* Br4 Cl1 I3 Pb4 [Cm]: rSCAN calculated band gap 2.74 eV
* Al1 Ir1 Rh1 Ta1 [I$\bar{4}$m2]: PBEsol (ρλ)_avg over directions 24.18 10⁻¹⁶ Ω m², (ρλ)_ab 39.23 10⁻¹⁶ Ω m², c-axis resistivity–mean free path product 13.68 10⁻¹⁶ Ω m², Voigt-Reuss-Hill Poisson ratio ν$_{VRH}$ 0.341, longitudinal wave velocity of the polycrystalline aggregate 5.167 km s⁻¹, transverse elastic wave velocity in the polycrystal 2.539 km s⁻¹
* Ag1 Pd5 V2 [I4/mmm]: SevenNet-l3i5 (machine-learned potential) (remark: not the ground state) V/N 15.2 Å³/atom
* Zr3TaNi2 [Fmm2]: r2SCAN density of states within about 0.2 eV of the Fermi energy 0.873 states/eV per atom, ħω_p (directional average) 2.975 eV, (ρλ)_avg over directions 16.18 10⁻¹⁶ Ω m²
* Mg$_2$V$_2$O$_7$ (magnesium pyrovanadate) [C2/m]: PBEsol0 calculated minimum direct band gap 4.927 eV
* YLiO2 [P63/mmc]: r2SCAN electron effective mass 0.53 mₑ
* Br1 Na1 O6 Ra2 [Fm$\bar{3}$m]: LDA (remark: doubtful) reciprocal of the direction-averaged inverse hole effective mass 2.609 mₑ
* TaP (tantalum phosphide) [I4$_1$md], -1.6% biaxial strain in the (001) plane: HSE06 E(ε) − E(0) 11.89 meV/atom, average in-plane stress (tensile positive) -8.118 GPa
* Ag1 S1 Se1 Y1 [R3m]: LDA frequency of the lowest Γ-point optical mode (negative values denote imaginary frequencies) 67.45 cm⁻¹
* Ca1 Ge1 Li2 S2 Se2 [Fmm2]: HSE06 (remark: without LO-TO splitting) highest-frequency Γ mode without LO–TO splitting 404 cm⁻¹
* SrWF6 [P312]: HSE06 calculated band gap 0.00 eV
* Al3 As2 Sb1 [Imm2], +3% biaxial strain in the (010) plane: r2SCAN calculated band gap 1.39 eV
* F1 I5 P3 Rh3 [P31m]: r²SCAN+D3(BJ) (remark: doubtful: the gap is so narrow that the bands may be inverted) electron effective mass 0.47 mₑ
* Au1 V2 [C2/m]: WC V/N 14.5 Å³/atom
* Au2 Cu1 Sn1 Sr1 [I$\bar{4}$m2]: PBEsol frequency of the lowest Γ-point optical mode (negative values denote imaginary frequencies) 45.83 cm⁻¹
* Na2RbPS4 [I-42m]: PBEsol V/N 25.4 Å³/atom